First-principles data

Formula & Symmetry & System & Theory & Remark & Near-Fermi-level density of states (DOS, window half-width ≈ 0.2 eV) [states/eV per atom] \\
\hline
Ag3CuAl2 & P4mm & - & LDA & - & 0.249 \\
(100) Y2Au2Bi surface & P4/mbm, No. 127 & thickness t = 7.9 Å & HSE & - & 0.632 \\
Ta3Mo & C2/m & (100) surface, 4.6 Å film & N12 & doubtful & 1.442 \\
(010) CaMg2Rh surface & Pnma, No. 62 & thickness t = 11.7 Å & HISS & doubtful & 0.420 \\
TaMo & I4/mmm, No. 139 & - & r²SCAN & - & 0.588 \\
NiAuIn4 & P4/mmm, No. 123 & - & GGA-PBEsol & - & 0.364 \\
Ca3PdNi & P21/m & - & optPBE-vdW & - & 0.518 \\
CaTaIr & P4/nmm & (101) surface, 11.2 Å film & vdW-DF-C09 & - & 0.913 \\
CaCuBi & - & (110)-oriented film, approx. thickness 9 Å, Ba instead of the outermost Ca & PBEsol+D3(BJ) & - & 0.219 \\
(110) YSc2Pd3 surface & P4/mmm, No. 123 & thickness t = 4.7 Å & HSE & - & 0.507 \\
SrIrGe3 & I4mm, No. 107 & - & r²SCAN & - & 0.332 \\
(11-20) CaAu2Al surface & R-3m, No. 166 & thickness t = 8.9 Å & HSE & doubtful & 0.528 \\